Formula; Symmetry; System; Functional; Remark; Formation energy [eV]
Hf4SSe6Te; P3m1, #156; V_Se^{×} center (site 5 of 6), 36-atom simulation cell, with respect to the elemental phases; rVV10; -; 3.55
Ta8Cr; I4/mmm; neutral Ta vacancy (8-fold site), 27-atom cell, Ta-rich; PBEsol; -; 2.98
Pt4Ag5; I4/mmm; neutral Pt-on-Ag antisite (next to 6 Ag and 6 Pt), 27-atom cell, Ag-rich; PET-MAD-S 1.6 (machine-learned potential); -; 0.06
Ga6P2AsSb3; P3m1; neutral Sb-on-P antisite (site 1 of 2), 36-atom cell, from the pure elements; TM; doubtful: it includes the strain energy of another functional's geometry; 0.21
Hf4IrZn3; Pmmm; neutral N interstitial, 32-atom cell, from the pure elements; SCAN+rVV10; doubtful: it includes the strain energy of another functional's geometry; -2.19
Fe6AlGe; P-6m2, #187; V_Fe^{×} center (site 1 of 2), 24-atom simulation cell, with respect to the elemental phases; HSE06; doubtful: it includes the strain energy of another functional's geometry; 0.85
Ga4PAs2Sb; P-4m2, #115; V_Sb^{×} center, 32-atom simulation cell, with respect to the elemental phases; PBEsol; -; 2.46
TiPtS2Se2; Pm, #6; V_Pt^{×} center, 24-atom simulation cell, with respect to the elemental phases; rVV10; -; 2.07
VNi7; Fm-3m; neutral V-on-Ni antisite (next to 12 Ni), 32-atom cell, Ni-rich; LDA; doubtful: it includes the strain energy of another functional's geometry; -1.18
GdRu3B2; P6/mmm, #191; V_B^{×} center, 36-atom simulation cell, with respect to the elemental phases; PBEsol; -; 2.42
Pd7InSb2; I4/mmm, #139; V_Pd^{×} center (8-fold site), 30-atom simulation cell, with respect to the elemental phases; PBEsol; -; 1.06
Rb2LiAlH6; P-3m1; neutral O interstitial, 60-atom cell, from the pure elements; r2SCAN; -; -3.78